Within r2SCAN, CaSc2S3 (space group P-3m1) is found to have a mean Bader effective charge QB of Ca of 1.46 e, a mean Bader effective charge QB of Sc of 1.64 e and a mean Bader effective charge QB of S of -1.58 e. Mg2RhIn (space group I-4m2) was studied in r2SCAN, where its imaginary part of the dielectric constant due to interband transitions at 0.5 eV equals 9.0, its imaginary part of the dielectric constant due to interband transitions at 0.75 eV equals 13, its imaginary part of the dielectric constant due to interband transitions at 1 eV equals 15, its imaginary part of the dielectric constant due to interband transitions at 1.25 eV equals 18, its imaginary part of the dielectric constant due to interband transitions at 1.5 eV equals 12 and its imaginary part of the dielectric constant due to interband transitions at 2 eV equals 23. FePd6Cu5 (space group Cmmm) was studied in r2SCAN, where its PDOS(EF) of iron 3d orbitals per eV per atom of Fe equals 0.74, its PDOS(EF) of palladium 4d orbitals per eV per atom of Pd equals 0.17 and its PDOS(EF) of copper 3d orbitals per eV per atom of Cu equals 0.14. Within r2SCAN, Pd2Pt3In2 (space group C2/m) is found to have a magnitude of CQ(In) of 113 MHz and a highest In NQR frequency of 18.8 MHz.